Calculated properties

AgPa3N4S2 (P-3m1)
functional: DFT-HSE06
remark: without LO-TO splitting
ω_max(Γ): 721 cm^-1

GeSi2Se6 (C2/c, no. 15)
functional: HSEsol
remark: without LO-TO splitting
ω_max(Γ): 477 cm^-1

Bi2Rb3SbF12 (Pna21, no. 33)
functional: DFT-r2SCAN
remark: without LO-TO splitting
ω_max(Γ): 534 cm^-1

Hg5Zn7S12 (C2)
functional: r²SCANh
remark: without LO-TO splitting
ω_max(Γ): 325 cm^-1